DFT results

Formula, Case, Theory, Result
"initially bare Mo(110), then modified (added H: 10.7 per nm²)", "recoil ejection of H from the surface, kick along the outward normal to the H atom, which has 3 H-Mo bonds to the surface and is outermost, 0.84 nm² cell at 0 K, one trajectory after a recoil of 3.305 eV", r²SCAN molecular dynamics, force pulling the H back (at 2.2 fs) 1.72 eV/Å; force pulling the H back (at 4.75 fs) 2.03 eV/Å; force pulling the H back (at 7.53 fs) 1.76 eV/Å; force pulling the H back (at 12.43 fs) 0.60 eV/Å; force pulling the H back (at 19.59 fs) 0.23 eV/Å
pristine Ge(100) in the p(2×2) buckled-dimer reconstruction after an uptake of 1.6 HF nm⁻², "recoil ejection of H from the surface, 1.28 nm² slab at 0 K, H launched at 3.278 eV along the outward normal from 0.15 Å below the top atom, 1 bond to substrate Ge, single run", r²SCAN molecular dynamics, force pulling the H back (at 2.28 fs) 2.71 eV/Å; force pulling the H back (at 5.35 fs) 2.18 eV/Å; force pulling the H back (at 9.99 fs) 0.66 eV/Å; force pulling the H back (at 16.62 fs) 0.25 eV/Å
AlN (10-10) bearing one NH2 on every topmost Al atom and one H on every topmost N atom, "recoil ejection of H from the surface, outermost H coordinated to 1 N of the surface, one run after a 5.518 eV kick straight out along the normal, lateral cell area 0.93 nm², 0 K", r²SCAN molecular dynamics, force pulling the H back (at 1.77 fs) 5.17 eV/Å; force pulling the H back (at 4.25 fs) 3.06 eV/Å; force pulling the H back (at 9.01 fs) 0.60 eV/Å; force pulling the H back (at 15.47 fs) 0.10 eV/Å; force pulling the H back (at 22.55 fs) 0.03 eV/Å